crystal	space group	case	method	result
AlZr3	Pmm2	-	HSE06	density of electronic states g(E) within roughly 0.2 eV on either side of the Fermi level 0.762 states/eV per atom; mean Fermi velocity ⟨v_F⟩ 2.820 10⁵ m/s
FeIr2Rh	I-4m2	at 2 GPa	PBEsol	density of electronic states g(E) within roughly 0.2 eV on either side of the Fermi level 1.073 states/eV per atom; mean Fermi velocity ⟨v_F⟩ 3.631 10⁵ m/s; electron spin polarization in an energy window around E_F 2.79 %; maximum local spin moment 2.469 Bohr magnetons
ZrNiCuAl	P-3m1	-	PBEsol	density of electronic states g(E) within roughly 0.2 eV on either side of the Fermi level 0.527 states/eV per atom; Voigt–Reuss–Hill shear modulus 72.24 GPa; modulus of elasticity (Hill average) 186.7 GPa; structural energy difference relative to the F-43m form -4.41 meV per atom; Poisson's ratio ν_H in the Hill approximation 0.292; isotropic aggregate V_P 6.012 km s⁻¹
CNi2	P-62m	constrained to the Ni2B lattice	AM05	density of electronic states g(E) within roughly 0.2 eV on either side of the Fermi level 0.423 states/eV per atom
NiV	Pm-3m	constrained to the MoV lattice	r2SCAN	density of electronic states g(E) within roughly 0.2 eV on either side of the Fermi level 1.085 states/eV per atom; mean Fermi velocity ⟨v_F⟩ 2.469 10⁵ m/s; electron spin polarization in an energy window around E_F 23.27 %; maximum local spin moment 1.867 Bohr magnetons
CoSi	Immm	-	AM05	density of electronic states g(E) within roughly 0.2 eV on either side of the Fermi level 0.556 states/eV per atom; mean Fermi velocity ⟨v_F⟩ 3.028 10⁵ m/s
Hf5W	P4/mmm	-	HSE06	density of electronic states g(E) within roughly 0.2 eV on either side of the Fermi level 1.077 states/eV per atom; Voigt–Reuss–Hill shear modulus 49.28 GPa; modulus of elasticity (Hill average) 128.7 GPa; second-order elastic constant C11 194.6 GPa; second-order elastic constant C12 64.19 GPa; second-order elastic constant C13 89.48 GPa
S3Se2Sn3Te	P3m1	-	rVV10	density of electronic states g(E) within roughly 0.2 eV on either side of the Fermi level 0.211 states/eV per atom; Voigt–Reuss–Hill shear modulus 14.42 GPa; modulus of elasticity (Hill average) 37.88 GPa; second-order elastic constant C11 83.37 GPa; second-order elastic constant C12 33.90 GPa; second-order elastic constant C13 19.65 GPa